Calculated properties

Compound; Symmetry; System; Functional; Remark; Highest zone-center phonon [cm-1]
Ca2PdGa3Al4; P-4m2; -; HSE; without LO-TO splitting; 338
Cs₂HfO₃; Cmcm, No. 63; -; r²SCAN+D3(BJ); without LO-TO splitting; 709
Ir₂Ga₂Sn; P3̄m1, No. 164; -; GGA-PBEsol; without LO-TO splitting; 234
LaAlSe₃; R3̄c, No. 167; -; MACE-MPA-0+D3(BJ) (machine-learned potential); without LO-TO splitting; 283
HgAsSb; P3m1; -; DFT-LDA; without LO-TO splitting; 167
ordered Zn₀.₅Cd₀.₅GeP₁.₅As₀.₅; P1, No. 1; -; MACE-MPA-0 (machine-learned potential); without LO-TO splitting; 337
Na3CrBr6; P-31c; on the lattice of Na3CrCl6; r²SCAN; without LO-TO splitting; 304
Cr₄Mo; R3̄m, No. 166; -; GGA-PBEsol; without LO-TO splitting; 306